DFT (LDA) gives Sc2SSeTe (space group R3m) a calculated direct gap Eg,dir of 1.227 eV.
PBE+U predicts that Fe9Co3O16 (space group P-4m2) has a magnetization M of 0.96 μ_B/atom.
rVV10 predicts that h-BN (space group P63/mmc) (-0.75% uniaxial strain along [1-100]) has a mean lateral strain ε_lat of 0.059 %.
PBE+U gives SrCa2Cr2O7 (space group Cmcm) a largest local spin magnetic moment μ_spin of 2.040 μB.
B3LYP predicts that Cd6SSe2Te3 (space group P3m1) has a calculated bandgap of 1.20 eV.
r2SCAN+rVV10 predicts that Mn2PdAu (space group Fm-3m) (remark: not the ground state) has a V/N of 15.6 Å3/atom.
DFT (PBE) gives Zn2HfSnO6 (space group R3) (-1% uniaxial strain along [0001]) a conduction-band effective mass of 0.28 m0.
DFT (PBE) predicts that GeSi5C6 (space group P3m1) (-3% uniaxial strain along [11-20]) has a hole effective mass (harmonic mean over directions) of 0.582 m0.
MS2 predicts that ordered In2S2.5Se0.5 (space group C2) has a calculated direct gap Eg,dir of 0.591 eV.
DFT (PBEsol) gives HfW3C2 (space group P63/mmc) a D(E) averaged from about 0.4 eV below to about 0.4 eV above EF of 0.719 states/eV per atom.
GLLB-SC predicts that BaSbCl (space group Cc) has a calculated direct gap Eg,dir of 0.924 eV.
DFT (PBE) predicts that SnReS2Te2 (space group P-6m2) (remark: doubtful: it includes the strain energy of another functional's geometry) has an E_f of 0.11 eV atom⁻¹.